First-principles data

MnF2 [I4/m, No. 87] | r²SCAN+U | bulk modulus 44 GPa; vs measured: MnF2 (P42/mnm): bulk modulus 86 GPa
ZnNi3O4 [C2/m, No. 12] | PBE | volume 9.5 Å³/atom
TmNi2Si2 [I4/mmm, No. 139] | PBE | bulk modulus 142 GPa
ordered Cs0.5Li0.5MnAs [P4/nmm, No. 129] | r²SCAN+rVV10 | density 4.86 g/cm³ | energy above competing phases 22 meV/atom | cohesive energy 3.24 eV/atom
KLiO [P4/nmm, No. 129] | r2SCAN | energy of formation -1.56 eV/atom
Ba3TlO [Pm-3m, No. 221] | PBE | density 6.22 g/cm³ | energy above competing phases -12 meV/atom | cohesive energy 3.36 eV/atom | states at Fermi level 1.20 per eV per atom
RbAuSe3 [C2/c] | r²SCAN+rVV10 | volume 30.8 Å³/atom
Li3VO4 [Pmn21] | r²SCAN+U | net moment 0.00 μB/atom
Ba3LuS4Cl [I4/mcm, No. 140] | r2SCAN | net moment 0.00 μB/atom
PdAs2O6 [P-31m, No. 162] | r2SCAN | shear modulus 86 GPa | Young's modulus 220 GPa
Tl3MnF5 [P63/mcm, No. 193] | r²SCAN+U | net moment 0.00 μB/atom
CsNaFe2O4 [Pc] | r2SCAN | density 4.13 g/cm³ | energy above competing phases 52 meV/atom | cohesive energy 4.54 eV/atom
NaCd4Sb3 [R-3m] | r2SCAN | shear modulus 15 GPa | Young's modulus 39 GPa
CeNiAl4 [Cmcm] | r2SCAN | largest atomic moment 0.79 μB | magnetisation 0.00 T | size of the spin polarisation at Fermi level 0.0 % | lead of parallel spins over the best other order -12 meV per magnetic atom
BiGaO3 [Cm, No. 8] | r2SCAN | energy of formation -1.67 eV/atom
Zr2ZnGa7 [Immm, No. 71] | PBE | energy of formation -0.37 eV/atom